First-principles data

[CHGNet 0.3.0 (machine-learned potential)] gallium vanadate (space group Cmcm): arithmetic mean of the Voigt and Reuss shear moduli = 27.49 GPa, VRH-averaged elastic modulus E = 72.82 GPa, Hill-averaged Poisson ratio = 0.325, polycrystalline P-wave velocity = 5.009 km/s, transverse elastic wave velocity in the polycrystal = 2.553 km/s, Debye temperature from elastic constants = 370.8 K
[r2SCAN] La2MoO6 (space group I4_1/acd), Mo-site Ru, sublattice concentration 1/4: a-axis lattice constant = 5.805 Å, lattice parameter c = 32.05 Å, average nearest-neighbor distance at the 4-coordinate dopant site = 1.780 Å, ΔV_atom/V_atom = -0.042 %
[PET-OMat-S (machine-learned potential)] HfRuPtSi2 (space group I-4m2), (100) surface, 7.9 Å slab: surface energy γ = 2.02 J/m2
[vdW-DF] Nb3WS8 (space group Cm): average DOS within approximately ±0.4 eV of the Fermi level = 0.570 states/eV per atom